Simulation summary

La4NiPt3Sn2 (Cm), -1% biaxial strain in the (010) plane by LDA (VWN) → density of states N(E) averaged over approximately EF ± 0.2 eV 0.736 states/eV per atom
Ta5Mn4Ir (P4/mmm), +2.4% uniaxial strain along [110] by vdW-DF2 → density of states N(E) averaged over approximately EF ± 0.2 eV 0.688 states/eV per atom
Mo5Ta2Ti (I4/mmm, #139), +1.6% [110] uniaxial strain by MN15-L → density of states N(E) averaged over approximately EF ± 0.2 eV 0.739 states/eV per atom
CN (P-6m2, #187) by PBEsol → density of states N(E) averaged over approximately EF ± 0.2 eV 0.161 states/eV per atom, average Fermi velocity 12.72 10⁵ m/s, ΔE relative to Pnnm 2792 meV per atom
AgCuPt2Mn4 (C222, #21), +3% (001) biaxial strain by PBEsol → density of states N(E) averaged over approximately EF ± 0.2 eV 0.424 states/eV per atom, electron spin polarization in an energy window around EF -3.29 %, maximum spin magnetic moment on a single atom 3.584 μB, E_strained − E_unstrained 23.63 meV per atom, half-trace of the in-plane stress tensor (compression negative) 8.672 GPa
MnTiSe8 (P422, #89) by LDA → density of states N(E) averaged over approximately EF ± 0.2 eV 0.272 states/eV per atom, Hill shear modulus 32.05 GPa, modulus of elasticity (Hill average) 81.49 GPa, elastic stiffness c11 135.5 GPa, elastic stiffness c12 31.92 GPa, elastic stiffness c13 17.27 GPa
Hg8Pt (I4/mmm, #139) by HSE06 → density of states N(E) averaged over approximately EF ± 0.2 eV 0.345 states/eV per atom
CuCoMg2O6 (R3, #146) by PBEsol → density of states N(E) averaged over approximately EF ± 0.2 eV 0.707 states/eV per atom, electron spin polarization in an energy window around EF -15.16 %, maximum spin magnetic moment on a single atom 0.893 μB
Cu4RhTa (F-43m, #216) by HSE06 → density of states N(E) averaged over approximately EF ± 0.2 eV 0.107 states/eV per atom
InNi2 (P-3m1, #164) by mBEEF → density of states N(E) averaged over approximately EF ± 0.2 eV 0.655 states/eV per atom, ΔE relative to P63/mmc -27.55 meV per atom
Zn4La3Si2 (P-62m, #189) by r²SCAN+SOC → density of states N(E) averaged over approximately EF ± 0.2 eV 0.521 states/eV per atom
FeIrPdGa (F-43m) by r²SCAN+rVV10 → density of states N(E) averaged over approximately EF ± 0.2 eV 0.715 states/eV per atom, average Fermi velocity 3.263 10⁵ m/s, electron spin polarization in an energy window around EF -54.37 %, maximum spin magnetic moment on a single atom 3.358 μB
Ni2In-type InCu2 by PBEsol → density of states N(E) averaged over approximately EF ± 0.2 eV 0.171 states/eV per atom
Ga2B3NSb4 (R3m, #160) by HSE06 → density of states N(E) averaged over approximately EF ± 0.2 eV 0.223 states/eV per atom
MoHfSi2C4 (P3m1, #156) by mBEEF → density of states N(E) averaged over approximately EF ± 0.2 eV 0.227 states/eV per atom
Pt4Ru5 (I4/mmm, #139), +3% [110] uniaxial strain by LDA (VWN) → density of states N(E) averaged over approximately EF ± 0.2 eV 0.910 states/eV per atom
PbTi2RuO6 (Fm-3m), at 8 GPa by optB86b-vdW → density of states N(E) averaged over approximately EF ± 0.2 eV 0.355 states/eV per atom, electron spin polarization in an energy window around EF -99.99 %, maximum spin magnetic moment on a single atom 3.311 μB
CoRu3MoTi3 (P4mm, #99) by HSE06 → density of states N(E) averaged over approximately EF ± 0.2 eV 0.287 states/eV per atom, electron spin polarization in an energy window around EF 9.32 %, maximum spin magnetic moment on a single atom 1.974 μB
AuAlB4 (P6/mmm, #191) by mBEEF → density of states N(E) averaged over approximately EF ± 0.2 eV 0.125 states/eV per atom
In3AuCo2Ni4 (Pm, #6), +1.5% (001) biaxial strain by PBEsol → density of states N(E) averaged over approximately EF ± 0.2 eV 1.097 states/eV per atom, electron spin polarization in an energy window around EF -53.69 %, maximum spin magnetic moment on a single atom 1.868 μB, E_strained − E_unstrained 2.522 meV per atom, half-trace of the in-plane stress tensor (compression negative) 1.718 GPa
TiMoMn4 (F-43m) by r²SCAN (remark: doubtful: the average over energy may be far from the value at the Fermi level itself, and can even change the other way) → density of states N(E) averaged over approximately EF ± 0.2 eV 1.456 states/eV per atom
Pt8TaZr (Cmmm, #65) by r²SCAN-L → density of states N(E) averaged over approximately EF ± 0.2 eV 1.024 states/eV per atom
NiRhMo2 (P4/mmm, #123) by r²SCAN → density of states N(E) averaged over approximately EF ± 0.2 eV 0.846 states/eV per atom, average Fermi velocity 4.046 10⁵ m/s, Hill shear modulus 128.8 GPa, modulus of elasticity (Hill average) 333.5 GPa, elastic stiffness c11 516.4 GPa, elastic stiffness c12 104.2 GPa
GaTi3C (Pm-3m, #221) by HSE06 → density of states N(E) averaged over approximately EF ± 0.2 eV 0.443 states/eV per atom, Hill shear modulus 112.8 GPa, modulus of elasticity (Hill average) 278.0 GPa, elastic stiffness c11 369.9 GPa, elastic stiffness c12 74.64 GPa, elastic stiffness c44 94.15 GPa
FeCo2Ni (I-4m2), +0.8% biaxial strain in the (001) plane by HSE06 → density of states N(E) averaged over approximately EF ± 0.2 eV 0.303 states/eV per atom, electron spin polarization in an energy window around EF -36.26 %, maximum spin magnetic moment on a single atom 3.256 μB
CuNiLa2 (P21/m, #11) by LAK → density of states N(E) averaged over approximately EF ± 0.2 eV 0.872 states/eV per atom
ordered Mg0.5Zn0.5Ag (P4/mmm, #123) by HISS → density of states N(E) averaged over approximately EF ± 0.2 eV 0.241 states/eV per atom
AlSrBa2O (P4/mmm, #123) by LDA → density of states N(E) averaged over approximately EF ± 0.2 eV 0.681 states/eV per atom, Hill shear modulus 25.26 GPa, modulus of elasticity (Hill average) 63.57 GPa, elastic stiffness c11 77.00 GPa, elastic stiffness c12 17.51 GPa, elastic stiffness c13 31.90 GPa
RuBa3O6 (C2/m, #12) by GAM → density of states N(E) averaged over approximately EF ± 0.2 eV 0.557 states/eV per atom, electron spin polarization in an energy window around EF 99.97 %, maximum spin magnetic moment on a single atom 1.408 μB
Ni2AuSn4 (R-3m), +2.4% biaxial strain in the (11-20) plane by r²SCAN → density of states N(E) averaged over approximately EF ± 0.2 eV 0.382 states/eV per atom, E_strained − E_unstrained 11.31 meV per atom, half-trace of the in-plane stress tensor (compression negative) 3.594 GPa
PbSiGe2 (Amm2, #38), -0.8% [100] uniaxial strain by OFR2 → density of states N(E) averaged over approximately EF ± 0.2 eV 0.078 states/eV per atom
PdYbAs (P-62m, #189) by HSE12 (remark: doubtful: the pseudopotential, basis or grid may have caused an error) → density of states N(E) averaged over approximately EF ± 0.2 eV 0.319 states/eV per atom